First-principles data

- triclinic BePtBr₆ (P1): r2SCAN energy relative to competing phases 19 meV atom⁻¹
- monoclinic Cs₂CuV₂O₈ (P2₁): r²SCAN+U (remark: the magnetic order is undecided) largest local moment 0.76 Bohr magnetons, magnetization 0.05 T, energy advantage of parallel spin alignment over the best alternative arrangement 0.0 meV per magnetic atom
- orthorhombic Tl₁₂Ru₁₂O₄₁ (Imm2): r2SCAN E_f -1.05 eV/atom
- orthorhombic CeTe₂O₆ (Pbcn): r2SCAN E_f -1.88 eV/atom